compound & space group & case & theory & remark & result \\
\hline
Sc-Pd-In compound Sc$_{2}$PdIn$_{8}$ & P4/mmm & - & r2SCAN, from the optical spectrum & - & Drude plasma frequency 4.94 eV \\
lutetium nickel carbide (Lu$_{4}$Ni$_{2}$C$_{5}$) & Pmm2 & (1 1 1) slab, no spin & DFT-r2SCAN & - & surface energy 1.54 J m-2 \\
lead zirconium oxide (PbZrO$_{4}$) & P2/c & temperature: 300 & Boltzmann equation in r2SCAN & - & r2SCAN direction-averaged lattice thermal conductivity κ$_{L}$ at 300 K 9 W/m-K; r2SCAN BTE phonon thermal conductivity κ$_{ph}$ in the direction of poorest heat conduction at 300 K 6.89 W/m-K; max-to-min anisotropy ratio of the phonon thermal conductivity at 300 K from r²SCAN BTE calculations 1.54; average phonon linewidth-to-frequency ratio at 300 K from the Boltzmann transport equation with r2SCAN 1.74 %; relative coherence contribution to the lattice thermal conductivity at 300 K (BTE, r2SCAN) 4.07 % \\
δ-Lu$_{6}$UO$_{12}$ & - & - & Boltzmann equation in r2SCAN & - & relative coherence contribution to the lattice thermal conductivity at 300 K (BTE, r2SCAN) 8.65 %; max-to-min anisotropy ratio of the phonon thermal conductivity at 300 K from r²SCAN BTE calculations 1.37; r2SCAN BTE phonon thermal conductivity κ$_{ph}$ in the direction of poorest heat conduction at 300 K 4.58 W/m-K; average phonon linewidth-to-frequency ratio at 300 K from the Boltzmann transport equation with r2SCAN 2.09 %; r2SCAN direction-averaged lattice thermal conductivity κ$_{L}$ at 300 K 5.1 W/m-K \\
magnesium vanadium oxide (MgV$_{2}$O$_{5}$) & Cmcm & - & DFT-HSE06 & - & calculated E$_{g}$ (direct) 3.85 eV \\
Mg-Cu-Ga compound Mg$_{3}$CuGa$_{3}$ & C2/m & - & DFT-r2SCAN & - & K$_{0}$ 64 GPa \\
lithium nickel silicide (Li$_{2}$Ni$_{2}$Si) & R-3m & - & DFT-r2SCAN & - & crystallographic density D$_{x}$ 4.73 g/cm³; ΔE vs. competing phases 49 meV per atom; E$_{coh}$ 3.76 eV/atom; total DOS at the Fermi energy 0.38 per eV per atom \\
Sc5Ge3 & P63/mcm & - & r2SCAN, for the best-conducting or the mean polarisation & above a zero of ε1 at 0.39 eV that is too damped to count & lowest plasmon energy for the most conductive or the average polarisation 15.65 eV \\
Ti2InC & P63/mmc & - & r2SCAN, from the Fermi surface & - & mean plasma frequency 3.60 eV \\
lanthanum platinum bromide (LaPtBr) & P2$_{1}$3 & wavelength: 530, thickness: 600, diameter: 10, bias: 0.5, gap: HSE06, bands: semilocal & a photodiode's simulation (drift-diffusion, with HSE06's gap and AMSET on r2SCAN's bands) & for evenly absorbed light, since the calculation absorbs none & photodiode cut-off frequency 1.17 GHz; saturation current density J$_{sat}$ 667.9 A/cm² \\
rhombohedral LAO & R-3c & - & DFT-r2SCAN & - & shear modulus μ 110 GPa; elastic modulus 280 GPa \\
Sc5SiTe5 & C2/m & - & r2SCAN+rVV10, with independent particles & - & thin-film extinction coefficient (k) at λ = 365 nm 1.84; film n at 365 nm 2.64 \\